At the r2SCAN+rVV10 level, the (011) surface of monoclinic Hg2GeTe2Se2 (C2) shows a surface energy σ of 0.4 J/m².
At the DFT-r2SCAN level, the (0001) surface of hexagonal Nb13Hg3N12 (P-6m2) shows a surface energy σ of 0.4 J/m².